* bare TiN(100), C atom (bonded to H, 2 C and Hf; one of 5 alike) of intact adsorbed HfCp(NMe2)3, coverage 0.86 per nm²: r²SCAN ΔSCF on r²SCAN+rVV10 geometries (remark: not checked against measurements) initial-state part of the C 1s shift (relative to C bonded to H, 2 C and Hf in gaseous HfCp(NMe2)3, after adding the adsorbate-free surface's work function) 0.16 eV
* m-ZrO<sub>2</sub>, carbon atom occupying an oxygen lattice site adjacent to a carbon atom occupying an oxygen lattice site, charge 0, on the O site with 4 Zr at 2.15 to 2.27 Å and the O site with 3 Zr at 2.05 to 2.16 Å, atom: C with 1 C at 1.37 Å and 4 Zr at 2.16 to 2.52 Å, part of the defect: r²SCAN ΔSCF (remark: such values missed their lab check) C 1s BE shift due to initial-state effects, relative to the C_i defect at q = +4 -8.03 eV